DFT results

Crystal	System	Method	Result
isolated neutral Ne–La diatomic system	sign convention: + for a positive La end, state: lowest found	scalar-relativistic r2SCAN	net electric dipole at a pair distance of 1.8 Å -1.64 D; net electric dipole at a pair distance of 2 Å -1.32 D; net electric dipole at a pair distance of 2.2 Å -1.22 D; net electric dipole at a pair distance of 2.4 Å -1.14 D; net electric dipole at a pair distance of 2.6 Å -1.06 D; net electric dipole at a pair distance of 2.8 Å -0.93 D
isolated neutral Al–Pb diatomic system	sign convention: + for a positive Pb end, state: lowest found	scalar-relativistic r2SCAN	net electric dipole at a pair distance of 0.25 Å 0.23 D; net electric dipole at a pair distance of 0.3 Å 1.42 D; net electric dipole at a pair distance of 0.35 Å 2.75 D; net electric dipole at a pair distance of 0.4 Å 2.93 D; net electric dipole at a pair distance of 0.45 Å 1.62 D; net electric dipole at a pair distance of 0.5 Å -0.61 D
gaseous CH3NHCH2	-	ωB97X-D3(BJ)	total dipole moment 1.14 D
isolated neutral Si–Au diatomic system	sign convention: + for a positive Au end, state: lowest found	scalar-relativistic r2SCAN	net electric dipole at a pair distance of 0.25 Å -3.89 D; net electric dipole at a pair distance of 0.3 Å -4.48 D; net electric dipole at a pair distance of 0.35 Å -3.58 D; net electric dipole at a pair distance of 0.4 Å -2.27 D; net electric dipole at a pair distance of 0.45 Å -1.44 D; net electric dipole at a pair distance of 0.5 Å -0.66 D
gaseous [ZnHF]2	-	PBE0-D3(BJ)	permanent dipole moment 0.00 D; energy of the highest-lying occupied molecular orbital -8.84 eV; theoretical energy difference between the LUMO and the HOMO 7.98 eV; zero-point energy (ZPE) 45.5 kJ/mol; standard entropy S° at 298 K 330 J/(mol K); wavenumber of the strongest IR-active mode in the harmonic approximation 438 1/cm
an isolated pair of neutral Co and W atoms	lowest electronic state found, positive if the W end is positive	scalar-relativistic r2SCAN	net electric dipole at a pair distance of 0.7 Å 2.19 D; net electric dipole at a pair distance of 0.8 Å 1.30 D; net electric dipole at a pair distance of 0.9 Å 1.33 D; net electric dipole at a pair distance of 1 Å 1.32 D; net electric dipole at a pair distance of 1.1 Å 1.05 D; net electric dipole at a pair distance of 1.2 Å 0.62 D
isolated neutral Ti–Cs diatomic system	sign convention: + for a positive Cs end, state: lowest found	scalar-relativistic r2SCAN	net electric dipole at a pair distance of 1.3 Å -0.22 D; net electric dipole at a pair distance of 1.4 Å -0.38 D; net electric dipole at a pair distance of 1.5 Å -0.18 D; net electric dipole at a pair distance of 1.6 Å 0.39 D; net electric dipole at a pair distance of 1.8 Å 1.41 D; net electric dipole at a pair distance of 2 Å 3.05 D
an isolated pair of neutral Fe and Nb atoms	lowest electronic state found, positive if the Nb end is positive	scalar-relativistic r2SCAN	net electric dipole at a pair distance of 1.2 Å 1.56 D; net electric dipole at a pair distance of 1.3 Å 0.97 D; net electric dipole at a pair distance of 1.4 Å 1.01 D; net electric dipole at a pair distance of 1.5 Å 1.10 D; net electric dipole at a pair distance of 1.6 Å 1.19 D; net electric dipole at a pair distance of 1.8 Å 1.45 D
gaseous [LuI3]2	-	PBE0-D3(BJ)	permanent dipole moment 0.01 D; energy of the highest-lying occupied molecular orbital -7.77 eV; theoretical energy difference between the LUMO and the HOMO 4.75 eV; zero-point energy (ZPE) 9.4 kJ/mol; standard entropy S° at 298 K 606 J/(mol K); wavenumber of the strongest IR-active mode in the harmonic approximation 176 1/cm
isolated neutral Ru–Sn diatomic system	sign convention: + for a positive Sn end, state: lowest found	scalar-relativistic r2SCAN	net electric dipole at a pair distance of 1.4 Å 0.07 D; net electric dipole at a pair distance of 1.5 Å 0.11 D; net electric dipole at a pair distance of 1.6 Å 0.09 D; net electric dipole at a pair distance of 1.8 Å -0.39 D; net electric dipole at a pair distance of 2 Å -0.83 D; net electric dipole at a pair distance of 2.2 Å -0.93 D
gaseous ZrEt4	-	PBE0-D3(BJ)	permanent dipole moment 0.13 D; energy of the highest-lying occupied molecular orbital -6.70 eV; theoretical energy difference between the LUMO and the HOMO 5.97 eV; zero-point energy (ZPE) 660.4 kJ/mol; standard entropy S° at 298 K 563 J/(mol K); wavenumber of the strongest IR-active mode in the harmonic approximation 3072 1/cm
isolated neutral Ba–Pt diatomic system	sign convention: + for a positive Pt end, state: lowest found	scalar-relativistic r2SCAN	net electric dipole at a pair distance of 0.4 Å -2.45 D; net electric dipole at a pair distance of 0.45 Å -3.49 D; net electric dipole at a pair distance of 0.5 Å -1.28 D; net electric dipole at a pair distance of 0.6 Å -3.34 D; net electric dipole at a pair distance of 0.7 Å -2.34 D; net electric dipole at a pair distance of 0.8 Å 0.97 D
an isolated pair of neutral N and K atoms	lowest electronic state found, positive if the K end is positive	scalar-relativistic r2SCAN	net electric dipole at a pair distance of 0.1 Å 2.61 D; net electric dipole at a pair distance of 0.125 Å 2.24 D; net electric dipole at a pair distance of 0.15 Å 1.88 D; net electric dipole at a pair distance of 0.2 Å 1.40 D; net electric dipole at a pair distance of 0.25 Å 1.12 D; net electric dipole at a pair distance of 0.3 Å 0.84 D
gaseous AsH2(SMe)	-	PBE0-D3(BJ)	permanent dipole moment 1.69 D; energy of the highest-lying occupied molecular orbital -6.82 eV; theoretical energy difference between the LUMO and the HOMO 6.13 eV; zero-point energy (ZPE) 143.7 kJ/mol; standard entropy S° at 298 K 313 J/(mol K); wavenumber of the strongest IR-active mode in the harmonic approximation 2159 1/cm
gaseous Nb(OtBu)5	-	PBE0-D3(BJ)	permanent dipole moment 0.82 D; energy of the highest-lying occupied molecular orbital -7.06 eV; theoretical energy difference between the LUMO and the HOMO 6.26 eV; zero-point energy (ZPE) 1650.7 kJ/mol; standard entropy S° at 298 K 892 J/(mol K); wavenumber of the strongest IR-active mode in the harmonic approximation 1008 1/cm
gaseous Ru(PhEt)(cod)	name: (1,5-cyclooctadiene)(ethylbenzene)ruthenium	ωB97M-V without VV10//ωB97X-D3(BJ)	permanent dipole moment 2.59 D
isolated neutral P–Y diatomic system	sign convention: + for a positive Y end, state: lowest found	scalar-relativistic r2SCAN	net electric dipole at a pair distance of 0.2 Å -0.24 D; net electric dipole at a pair distance of 0.25 Å -0.99 D; net electric dipole at a pair distance of 0.3 Å -1.00 D; net electric dipole at a pair distance of 0.35 Å -0.36 D; net electric dipole at a pair distance of 0.4 Å 0.39 D; net electric dipole at a pair distance of 0.45 Å 0.78 D
gaseous Pt(PF3)	name: (trifluorophosphine)platinum	ωB97M-V without VV10//ωB97X-D3(BJ)	permanent dipole moment 2.54 D
gaseous MgMeCl	name: chloro(methyl)magnesium	ωB97M-V without VV10//ωB97X-D3(BJ)	permanent dipole moment 2.14 D
gaseous AlC8F3H15NO, the monomer of Al2(C6H9F3NO)2(Me)4 (C6H9F3NO has SMILES CC(C)(C)N=C([O-])C(F)(F)F)	from the crystal with space group P21/c, 2 formula units per primitive cell, an ordered model of a disordered crystal	rev-vdW-DF2	permanent dipole moment 3.25 D
gaseous BF3(NH2Me)	-	PBE0-D3(BJ)	permanent dipole moment 6.24 D; energy of the highest-lying occupied molecular orbital -10.03 eV; theoretical energy difference between the LUMO and the HOMO 9.28 eV; zero-point energy (ZPE) 214.3 kJ/mol; standard entropy S° at 298 K 335 J/(mol K); wavenumber of the strongest IR-active mode in the harmonic approximation 914 1/cm
gaseous Ni(C12H28NP2Se2)2 (C12H28NP2Se2 has SMILES CC(C)P(=[Se])(N=P([Se-])(C(C)C)C(C)C)C(C)C)	from the crystal with space group P-1, 2 formula units per primitive cell	rev-vdW-DF2	permanent dipole moment 0.21 D; mean Ni-Se bond length 2.371 angstrom
gaseous [InMe2(SMe)]2	-	PBE0-D3(BJ)	permanent dipole moment 0.42 D; energy of the highest-lying occupied molecular orbital -6.83 eV; theoretical energy difference between the LUMO and the HOMO 6.30 eV; zero-point energy (ZPE) 581.6 kJ/mol; standard entropy S° at 298 K 639 J/(mol K); wavenumber of the strongest IR-active mode in the harmonic approximation 726 1/cm
gaseous WH(CH3O)Cp2	-	ωB97X-D3(BJ)	total dipole moment 2.31 D